crystal; case; method; remark; length of the shortest ruthenium–ruthenium bond [Å]; longest Ru–Ru bond length [Å]; bond length between surface Ru and adsorbate F [Å]
Ru(0001), with a quarter layer of O in hcp hollows (2×2); "surface Ru atom (bonded to 9 Ru, and to F of the adsorbate; 1.2 Å below the adsorbate-free surface's top heavy atom; one of 2 alike) beside intact adsorbed SF4, coverage 0.99 per nm²"; r2SCAN+rVV10; "at best metastable, as a reacted form is lower; a bond of the surface opens"; 2.56; 2.72; 2.30